Simulation summary

1. iron vanadate-IV: hybrid DFT (HSE06) (remark: not the ground state) magnetic moment per atom 0.83 Bohr magnetons per atom
2. MnCo4Ge6 in I-42m, (001) surface, 4.3 Å film: HISS magnetic moment per atom 0.76 Bohr magnetons per atom
3. Ti3Co2Cu (10-10) in #164, 3.6 Å thin film: DFT-PBEsol magnetic moment per atom 0.00 Bohr magnetons per atom
4. LiCrBr4 in #10, two-dimensional (2D) nanosheet, 3-layer: vdW-DF-C09 magnetic moment per atom 0.50 Bohr magnetons per atom
5. U2RhC2 in #139: PBEsol+SOC (remark: doubtful) magnetic moment per atom 0.18 Bohr magnetons per atom
6. NaLiMnI4 in #82: DFT (r2SCAN) magnetic moment per atom 0.71 Bohr magnetons per atom
7. Co5Pd (110) in #123, 3.6 Å thin film: DFT-PBEsol magnetic moment per atom 1.58 Bohr magnetons per atom
8. TiNiCuAl, (110)-oriented film, about 8 Å thick, with cobalt in place of the outermost aluminum: DFT-PBEsol magnetic moment per atom 0.04 Bohr magnetons per atom
9. Mn2FeSn (110) in #216, 6.3 Å thin film: DFT (r2SCAN) magnetic moment per atom 2.62 Bohr magnetons per atom
10. La2Fe3 in P-3m1, (10-10) surface, 10.5 Å film: DFT-PBEsol magnetic moment per atom 0.81 Bohr magnetons per atom
11. InCrO3 (10-11) in #148, 8.6 Å thin film: mBEEF magnetic moment per atom 0.40 Bohr magnetons per atom
12. Fe3PtPd2 in Pmmm, (110) surface, 6.5 Å film: DFT-PBEsol magnetic moment per atom 1.71 Bohr magnetons per atom